DFT results

Mn8C in Fm-3m by DFT (r2SCAN) (remark: doubtful) => calculated bandgap energy 0.0 eV